A W dopant on a Ti site (W_Ti) in D019 Ti3In (P63/mmc) (1 in 18) was studied in PET-OMat-S (machine-learned potential), where its substitution energy E_sub equals 0.57 eV. Within MACE-MPA-0+D3(BJ) (machine-learned potential), a Na dopant on a Ca site (Na_Ca) in post-titanite CaGe2O5 (1 in 4) is found to have a substitution energy E_sub of 4.37 eV. An Au dopant on a Hg site (Au_Hg) in tetragonal mercury(II) sulfide (HgS) (P42/mnm) (1 in 16) was studied in PET-OMat-S (machine-learned potential), where its substitution energy E_sub equals 0.89 eV. Within DFT (PBEsol), Lu substituting for Ba (site 2 of 2) in Ba4NiSbO8 (P2/m) (1 in 8) (remark: doubtful: it relaxed to a cell whose proportions differ from the given one's by over 8%) is found to have a substitution energy E_sub of -0.91 eV. Within r2SCAN meta-GGA, a P dopant on a C site (P_C) (next to 6 Nb) in trigonal Nb3WAl2C2 (P3m1) (1 in 8) is found to have a substitution energy E_sub of 1.78 eV. Within HSE06 hybrid DFT, Lu substituting for Ba in BaTiO3 (Amm2) (1 in 8) (remark: doubtful: a missing or small moment may come from starting with too little spin, or none) is found to have a substitution energy E_sub of 0.60 eV. Se substituting for Ta in 1T-TaS2 (P-3m1) (1 in 9) was studied in DFT-LDA (remark: doubtful: it includes the strain energy of another functional's geometry), where its substitution energy E_sub equals 4.04 eV. Within DFT (PBEsol), a Hf dopant on a Ta site (Hf_Ta) in tetragonal TaVMo6 (P4/mmm) (1 in 4) is found to have a substitution energy E_sub of 0.39 eV. An Al dopant on a Zn site (Al_Zn) in tetragonal La2Zn2AsSbO2 (P4mm) (1 in 8) was studied in r²SCAN+rVV10+SOC (remark: doubtful: it includes the strain energy of another functional's geometry), where its substitution energy E_sub equals 0.53 eV. A Si dopant on a C site (Si_C) (next to 4 Ta and 2 W) in monoclinic Ta5WC6 (C2/m) (1 in 18) was studied in MACE-MPA-0 (machine-learned potential), where its substitution energy E_sub equals 2.00 eV. Within HSE06 hybrid DFT, a Br dopant on an O site (Br_O) (site 3 of 3) in monoclinic Ba2WO3F4 (Cc) (1 in 12) is found to have a substitution energy E_sub of 5.00 eV. Within DFT (PBEsol), Na substituting for Bi in Bi2Si3O9 (P63/m) (1 in 4) is found to have a substitution energy E_sub of 2.27 eV. Zn on a lattice site (Zn_Nb) in body-centered cubic columbium (1 in 32) was studied in r2SCAN meta-GGA, where its substitution energy E_sub equals 0.03 eV. A Ca dopant on a Ba site (Ca_Ba) in tetragonal BaLaTi2O5 (P4/mmm) (1 in 4) was studied in r2SCAN meta-GGA, where its substitution energy E_sub equals 0.51 eV. A Ta dopant on a Sc site (Ta_Sc) in hexagonal Sc2Fe3Al (P63/mmc) (1 in 12) was studied in MACE-MPA-0 (machine-learned potential), where its substitution energy E_sub equals 0.31 eV. Within PET-OMAD-S (machine-learned potential), Sb substituting for Te (site 2 of 3) in HfZrSeTe3 (Cm) (1 in 18) (remark: doubtful: it includes the strain energy of another functional's geometry) is found to have a substitution energy E_sub of 1.32 eV.